First-principles data

* zinc-blende GaP (space group F-43m), As on Ga's site, charge +2, no free-carrier scattering: HSE06 (partly with r2SCAN force constants) + T-matrix and Boltzmann transport (remark: the same calculation in r2SCAN missed its lab check on dopants that give free carriers; the defect's scattering is probably a little low) phonon thermal conductivity at 300 K and a defect density of 1 × 10¹⁷ cm⁻³ 114 W/m-K, lattice component of the thermal conductivity at 300 K with 1 × 10¹⁸ defects per cm³ 113 W/m-K, phonon thermal conductivity at 300 K and a defect density of 1 × 10¹⁹ cm⁻³ 110 W/m-K, lattice thermal conductivity at 300 K for a defect concentration of 1 × 10²⁰ cm⁻³ 87.1 W/m-K, κL at 300 K with 1 × 10²¹ defects/cm³ 44.3 W/m-K
* zincblende BN, hydrogen incorporated on the nitrogen sublattice (HN), charge +2, no free-carrier scattering, 1e20 defects/cm³: r2SCAN + T-matrix and Boltzmann transport (remark: this method missed its lab check on dopants that give free carriers) phonon thermal conductivity at 300 K with the defect's mass mismatch but unchanged force constants 716 W/m-K
* wurtzite AlN (space group P63mc), interstitial Mo, neutral, 1e20 defects/cm³, averaged over directions: r2SCAN + T-matrix and Boltzmann transport (remark: this method missed its lab check) κL (300 K, massless defect, IFC perturbation only) 194 W/m-K
* 4H-SiC, gallium incorporated on the silicon sublattice (GaSi), 4H polytype, hexagonal (h) Si site, charge -1, no free-carrier scattering, averaged over directions: r2SCAN + T-matrix and Boltzmann transport (remark: this method missed its lab check on dopants that give free carriers; the defect's scattering is probably a little low) phonon thermal conductivity at 300 K and a defect density of 1 × 10¹⁷ cm⁻³ 427 W/m-K, lattice component of the thermal conductivity at 300 K with 1 × 10¹⁸ defects per cm³ 417 W/m-K, phonon thermal conductivity at 300 K and a defect density of 1 × 10¹⁹ cm⁻³ 353 W/m-K, lattice thermal conductivity at 300 K for a defect concentration of 1 × 10²⁰ cm⁻³ 214 W/m-K, κL at 300 K with 1 × 10²¹ defects/cm³ 97.0 W/m-K
* cubic AlAs, magnesium incorporated on the aluminum sublattice (MgAl), charge -1, no free-carrier scattering: r2SCAN + T-matrix and Boltzmann transport (remark: this method missed its lab check on dopants that give free carriers; the defect's scattering is probably a little low) phonon thermal conductivity at 300 K and a defect density of 1 × 10¹⁷ cm⁻³ 100 W/m-K, lattice component of the thermal conductivity at 300 K with 1 × 10¹⁸ defects per cm³ 99.2 W/m-K, phonon thermal conductivity at 300 K and a defect density of 1 × 10¹⁹ cm⁻³ 89.2 W/m-K, lattice thermal conductivity at 300 K for a defect concentration of 1 × 10²⁰ cm⁻³ 55.0 W/m-K, κL at 300 K with 1 × 10²¹ defects/cm³ 23.3 W/m-K
* alpha-Al2O3 (space group R-3c), In on Al's site, charge -2, In relaxed off the site, no free-carrier scattering, 1e20 defects/cm³, averaged over directions: PBEsol (partly with r2SCAN force constants) + T-matrix and Boltzmann transport (remark: the same calculation in r2SCAN missed its lab check on dopants that give free carriers; the defect's scattering is probably a little low; may not be converged in the phonon mesh) lattice thermal conductivity at 300 K with defect scattering from force-constant changes only 28.1 W/m-K
* rocksalt MgO, chlorine incorporated on the oxygen sublattice (ClO), charge +1, no free-carrier scattering, 1e20 defects/cm³: HSE06 (partly with r2SCAN force constants) + T-matrix and Boltzmann transport (remark: the same calculation in r2SCAN missed its lab check on dopants that give free carriers; the defect's scattering is probably a little low) lattice thermal conductivity at 300 K with defect scattering from force-constant changes only 44.9 W/m-K
* rhombohedral GaInZnO4 (space group R3m, rhombohedral), tantalum incorporated on the zinc sublattice (TaZn), ordered model, charge +3, no free-carrier scattering, 1e20 defects/cm³: r2SCAN + T-matrix and Boltzmann transport (remark: this method missed its lab check on dopants that give free carriers; the defect's scattering is probably a little low; the real, disordered material conducts heat much less well) κL (⊥ c, 300 K) 17.9 W/m-K, κL ∥ c at 300 K 13.6 W/m-K
* zincblende InP, yttrium incorporated on the indium sublattice (YIn), neutral, 1e20 defects/cm³: r2SCAN + T-matrix and Boltzmann transport (remark: this method missed its lab check) phonon thermal conductivity at 300 K with the defect's mass mismatch but unchanged force constants 54.7 W/m-K, lattice thermal conductivity at 300 K with defect scattering from force-constant changes only 27.4 W/m-K
* diamond (C), substitutional palladium atom (PdC), charge +2, no free-carrier scattering, 1e20 defects/cm³: PBEsol (partly with r2SCAN force constants) + T-matrix and Boltzmann transport (remark: the same calculation in r2SCAN missed its lab check on dopants that give free carriers; from a small supercell, whose images affect the defect strongly) phonon thermal conductivity at 300 K with the defect's mass mismatch but unchanged force constants 542 W/m-K, lattice thermal conductivity at 300 K with defect scattering from force-constant changes only 873 W/m-K
* cubic In2O3, hydrogen at an interstitial site (H_i), charge +1, no free-carrier scattering, 1e20 defects/cm³: PBEsol (partly with r2SCAN force constants) + T-matrix and Boltzmann transport (remark: the same calculation in r2SCAN missed its lab check on dopants that give free carriers; the defect's scattering is probably a little low) κL (300 K, massless defect, IFC perturbation only) 12.1 W/m-K
* ZB GaAs, chromium incorporated on the gallium sublattice (CrGa), charge -1, 4 unpaired electrons, no free-carrier scattering, 1e20 defects/cm³: HSE06 (partly with r2SCAN force constants) + T-matrix and Boltzmann transport (remark: the same calculation in r2SCAN missed its lab check on dopants that give free carriers; the defect's scattering is probably a little low; leaves out scattering by the defect's spin or reorientation; rough, as its electronic state depends on the k-points) lattice thermal conductivity at 300 K with defect scattering from force-constant changes only 18.2 W/m-K